Crystal & Space group & Theory & Birefringence magnitude & Refr. index \\
\hline
Li4HgP2 & Immm & r2SCAN, of the electrons alone, at long wavelengths & 0.622 & 2.267 \\